Computed values

InGaZnO4 with an amorphous structure, O atom (neighbours Zn at 1.96 Å (which has 4 O), In at 2.10 Å (6 O), In at 2.11 Å (6 O), Zn at 2.25 Å (5 O)), no defects, quench #8, broadening = 1 eV, energy calibrated to expt. ZnO peak
functional: LAK with a full core hole on r²SCAN geometries
remark: not checked against measurements; a learned potential made the glass
X-ray absorption cross-section σ at O K-edge peak 1 of 4: 0.98 Mb
cross section at the 2nd of 4 maxima in the O K-edge NEXAFS: 0.68 Mb
oxygen K-edge X-ray absorption cross section at peak 3 of 4: 0.62 Mb
O K-edge absorption cross section at the 4th of 4 peaks: 0.44 Mb